r2SCAN+D3(BJ) run on barium disilicide (space group P4_332), Ge at the Si position, 1 in 32 finished: energy of substitution = -0.2 eV
MACE-MPA-0 (machine-learned potential) run on TiAl7 (space group C2/m), Ta at the Ti position, 1 in 9 finished: energy of substitution = 0.2 eV
r2SCAN+rVV10 run on MgCd3Zn2O6 (space group Pm), Al at the Zn position (site 1 of 2), 1 in 4 (remark: doubtful: it includes the strain energy of another functional's geometry) finished: energy of substitution = -3.4 eV
DFT (PBEsol) run on Cu2Al3 (space group P-3m1), Bi substituting for Al (11-fold site), 1 in 18 finished: energy of substitution = 1.8 eV
MACE-MPA-0 (machine-learned potential) run on Cd4Se3Te (space group Pm), As at the Se position (site 3 of 3), 1 in 12 finished: energy of substitution = 1.2 eV
DFT (PBEsol) run on A15 Mo3Ge, W at the Mo position, 1 in 24 finished: energy of substitution = 0.4 eV
r2SCAN+rVV10+SOC run on Mg4Pd3 (space group R-3), Cu at the Pd position, 1 in 12 (remark: doubtful: it includes the strain energy of another functional's geometry) finished: energy of substitution = 1.3 eV
r2SCAN meta-GGA run on Ga5AlAs4Sb2 (space group P3m1), Si at the Sb position (next to 4 Ga), 1 in 8 finished: energy of substitution = 0.4 eV
HSE06 hybrid DFT run on 6H-BaFeO3 (space group P6_3/mmc), Br at the Fe position (site 2 of 2), 1 in 6 (remark: doubtful: the cell isn't fully relaxed) finished: energy of substitution = 4.9 eV
PET-MAD-S 1.6 (machine-learned potential) run on Li4TeO5 (space group P-1), Mg at the Li position (site 2 of 5), 1 in 16 finished: energy of substitution = -1.1 eV
DFT (PBEsol) run on CuZn3InS5 (space group P1), Si substituting for In (site 1 of 2), 1 in 4 finished: energy of substitution = 1.5 eV
OFR2 run on fcc palladium, vanadium at a substitutional site, 1 in 27 (remark: doubtful: it includes the strain energy of another functional's geometry) finished: energy of substitution = -1.8 eV
vdW-DF2 run on Ga2S2Te (space group I4_1md), P at the Ga position, 1 in 12 (remark: doubtful: it includes the strain energy of another functional's geometry) finished: energy of substitution = 2.3 eV
r2SCAN meta-GGA run on CoCu7 (space group P2/m), Au at the Cu position (site 4 of 5), 1 in 28 finished: energy of substitution = 0.0 eV
BEEF-vdW run on Ca4LaY3Te8 (space group R-3m), Se at the Te position (next to 3 Ca, 1 La and 2 Y), 1 in 16 (remark: doubtful: it includes the strain energy of another functional's geometry) finished: energy of substitution = -0.7 eV
OFR2 run on SiC2N4 (space group Pn-3m), Ru substituting for Si, 1 in 8 finished: energy of substitution = 6.1 eV
HSE06 hybrid DFT run on AuCuTeSe3 (space group P21/m), Bi substituting for Te, 1 in 8 (remark: doubtful: it includes the strain energy of another functional's geometry) finished: energy of substitution = 1.0 eV
r2SCAN meta-GGA run on Li2PbF6 (space group R3), Mg substituting for Li (site 1 of 2), 1 in 8 finished: energy of substitution = -2.0 eV
DFT (PBEsol) run on A-type Y2O3 (space group P-3m1), Ta substituting for Y, 1 in 18 finished: energy of substitution = 5.4 eV
mBEEF run on PdAsS (space group P213), P substituting for S, 1 in 8 (remark: doubtful: it includes the strain energy of another functional's geometry) finished: energy of substitution = 0.2 eV
r2SCAN+SOC run on permingeatite (Cu3SbSe4), P at the Sb position, 1 in 4 (remark: doubtful: it includes the strain energy of another functional's geometry) finished: energy of substitution = 0.4 eV
rev-vdW-DF2 run on W2Mo2S7Te (space group Pm), I at the Te position, 1 in 4 (remark: doubtful: it includes the strain energy of another functional's geometry) finished: energy of substitution = 0.8 eV
SCAN run on L10 titanium aluminide, In at the Al position, 1 in 16 (remark: doubtful: it includes the strain energy of another functional's geometry) finished: energy of substitution = 0.3 eV
HSE06 hybrid DFT run on ScCuHfS4 (space group Imma), As at the S position (next to 1 Cu, 1 Hf and 2 Sc), 1 in 16 (remark: doubtful: it includes the strain energy of another functional's geometry) finished: energy of substitution = 3.1 eV